First-principles data

* amorphous Hf0.4Y0.23Al0.21Zr0.16O1.599N0.12: r2SCAN meta-GGA (remark: a learned potential made the glass) low-frequency dielectric constant 19.2